Simulation summary

DFT (r2SCAN) gives rhombohedral Ag3WO3F3 [R3] a piezoelectric stress coefficient e33 maximized over crystal orientation of 0.76 C/m2, a maximum clamped-film piezoelectric constant e31,f of 0.81 C/m2 and an energy-harvesting figure of merit FOM_max of 3.3 GPa.

DFT (r2SCAN) gives CaZn2Ti2O7 [Imm2] a piezoelectric stress coefficient e33 maximized over crystal orientation of 1.42 C/m2, a maximum d33 over all directions of 14.6 pC/N, a maximum shear piezoelectric coefficient d of 19.0 pC/N, a hydrostatic piezoelectric strain coefficient (magnitude) of 6.3 pC/N, a maximum g33 over all directions of 123 mV m/N and a highest electromechanical coupling constant K² (thickness mode) of 12.4 %.

r²SCAN+rVV10 and r²SCAN predicts that tetragonal SrGa2Te4 [I422] has a piezoelectric stress coefficient e33 maximized over crystal orientation of 0.00 C/m2, a maximum d33 over all directions of 0.0 pC/N, a maximum shear piezoelectric coefficient d of 4.4 pC/N, a hydrostatic piezoelectric strain coefficient (magnitude) of 0.0 pC/N, a maximum g33 over all directions of 0.0 mV m/N and a highest electromechanical coupling constant K² (thickness mode) of 0.0 %.

DFT (r2SCAN) predicts that tetragonal Cu2AlBS4 [I-4] has a piezoelectric stress coefficient e33 maximized over crystal orientation of 0.16 C/m2, a maximum d33 over all directions of 1.6 pC/N, a maximum shear piezoelectric coefficient d of 4.2 pC/N, a hydrostatic piezoelectric strain coefficient (magnitude) of 0.0 pC/N, a maximum g33 over all directions of 21.3 mV m/N and a highest electromechanical coupling constant K² (thickness mode) of 0.2 %.